DFT results

| compound | symmetry | case | method | remark | result |
|---|---|---|---|---|---|
| cubic SeZn | F-43m | glide on (111) with slip vector 1/6[11-2], cut through the narrowly spaced double layer, i.e. the glide set | LDA on r2SCAN geometries | not checked against measurements | unstable stacking energy, atoms relaxed only perpendicular to the fault plane 821 mJ/m²; generalized stacking fault energy (GSFE) at the end of the slip path, relaxed only normal to the fault plane 22.7 mJ/m² |
| tetragonal AsNb | I4_1md | shear displacement by [1-10] across the (001) plane, interplanar spacing 1.97 Å at the slip plane | DFT (r2SCAN) | not checked against measurements | unstable stacking fault energy γ_usf with in-plane relaxation also allowed 1496 mJ/m²; u_max/u_slip on the γ-line, relaxed both normal to the plane and sideways 0.25 |
| cubic CSi | F-43m | glide on (111) with slip vector 1/2[1-10], shuffle-set slip, in-plane biaxial strain of +2% (positive = tensile) | HSE06 on r2SCAN geometries | not checked against measurements | unstable stacking fault energy γ_usf with in-plane relaxation also allowed 3926 mJ/m² |